Calculated properties

1. IrAl2 (Fm-3m, cubic): DFT (PBE) ρ_calc 7.99 g cm⁻³, decomposition energy (negative if stable) 96 meV/atom, cohesive energy per atom 5.44 eV per atom, DOS at the Fermi level 0.42 per eV per atom
2. trirutile Fe2TeO6: DFT (PBE) formation energy per atom -1.1 eV per atom
3. YFeCo4 (P-6m2): r2SCAN meta-GGA ρ_calc 7.52 g cm⁻³, decomposition energy (negative if stable) 45 meV/atom, cohesive energy per atom 4.73 eV per atom, DOS at the Fermi level 0.64 per eV per atom
4. BaBe2P2 (I4/mmm, tetragonal): HSE06 hybrid DFT computed energy band gap 0.8 eV
5. LiVTc2O6 (R3, rhombohedral): r2SCAN meta-GGA net magnetic moment μ 0.2 μB/atom
6. ZrSn(BO3)2 (R-3, rhombohedral): r2SCAN meta-GGA volume 12 Å³/atom
7. BaMnCl6 (R-3, rhombohedral): DFT (PBE) ρ_calc 3.14 g cm⁻³, decomposition energy (negative if stable) 26 meV/atom, cohesive energy per atom 3.31 eV per atom
8. HfSeBr2 (C2/m): HSE06 hybrid DFT computed min. direct gap 2.39 eV
9. Ti7Rh2B10 (Cmmm, orthorhombic): DFT (PBE) net magnetic moment μ 0.0 μB/atom
10. CoSbF6 (R-3, rhombohedral): r2SCAN+U ρ_calc 4.25 g cm⁻³
11. Ag2SeO4 (Fddd, orthorhombic): r2SCAN meta-GGA computed min. direct gap 1.10 eV
12. K3W2Cl9 (P63/m): r2SCAN meta-GGA ρ_calc 3.65 g cm⁻³, cohesive energy per atom 3.71 eV per atom
13. Co2Be3 (P-3m1, trigonal), no spin: r2SCAN meta-GGA formation energy per atom 0.2 eV per atom
14. KMn2PS (Cmcm, orthorhombic): r2SCAN+rVV10 volume 21 Å³/atom
15. NaFeIO6 (C2, monoclinic), double counting: following, kelvin: 600: PBEsol+DMFT at 600 K, paramagnetic paramagnetic bandgap E_g calculated with DMFT 0.7 eV, maximum single-axis long-lived local moment of the paramagnetic phase from DMFT 3.9 μ_B, largest DMFT instantaneous on-site magnetic moment (z component) 3.99 μ_B
16. Ba4Ta2O9 (P-3m1, trigonal): HSE06 hybrid DFT computed min. direct gap 5.00 eV, ρ_calc 6.95 g cm⁻³, decomposition energy (negative if stable) 37 meV/atom
17. LiRh(CO3)2 (R-3): r2SCAN meta-GGA ρ_calc 4.19 g cm⁻³, decomposition energy (negative if stable) -48 meV/atom, cohesive energy per atom 5.42 eV per atom
18. CsCu2I3 (Cmcm, orthorhombic): HSE06 hybrid DFT computed min. direct gap 3.24 eV
19. Y7Au2Te2 (Imm2, orthorhombic): DFT (PBE) volume 28 Å³/atom
20. K2SeS2 (P2_1, monoclinic): r2SCAN meta-GGA formation energy per atom -0.9 eV per atom
21. Ti6CSb2N (Fm-3m): DFT (PBE) maximum on-site magnetic moment 0.35 μ_B, saturation magnetisation μ_0M_s 0.28 T, absolute value of the spin polarization at E_F 26 %, min(E_non-FM) − E_FM 13 meV per magnetic atom
22. BaCuSn2 (Cmcm, orthorhombic): DFT (PBE) ρ_calc 6.51 g cm⁻³, decomposition energy (negative if stable) -5 meV/atom, cohesive energy per atom 3.39 eV per atom, DOS at the Fermi level 0.48 per eV per atom
23. TlMgVO4 (P31c, trigonal): HSE06 hybrid DFT computed energy band gap 4.8 eV
24. LiMo2SbO8 (C2, monoclinic): a learned potential, which relaxed it where DFT didn't MLIP-optimized volume 16.17 Å³/atom, formation energy ΔE_f predicted by a machine-learned interatomic potential (MLIP) for its own relaxed structure -1.917 eV per atom, energy above the hull after geometry optimization with a machine-learning force field alone 83 meV/atom
25. BaSi2O5 (Pmn2_1, orthorhombic): r2SCAN meta-GGA ρ_calc 3.74 g cm⁻³, decomposition energy (negative if stable) -6 meV/atom, cohesive energy per atom 6.37 eV per atom; vs lab value: BaSi2O5 (sanbornite (β, orthorhombic), Pnma): density = 3.7 g/cm³
26. KNdO2 (R-3m): HSE06 hybrid DFT (remark: 4f levels left out) computed energy band gap 5.2 eV
27. picotpaulite (TlFe2S3): HSE06 hybrid DFT computed min. direct gap 2.28 eV
28. LiOH·2H2O (Pm): DFT (PBE) computed min. direct gap 4.75 eV
29. BeP2O5F2 (C2/c, monoclinic): r2SCAN+rVV10 net magnetic moment μ 0.0 μB/atom
30. Sc3SiC (Pm-3m, cubic): r2SCAN meta-GGA volume 17 Å³/atom
31. CaCu2Si2 (I4/mmm, tetragonal): r2SCAN meta-GGA computed energy band gap 0.0 eV
32. ReO3-type CaZrF6: DFT (PBE) formation energy per atom -3.9 eV per atom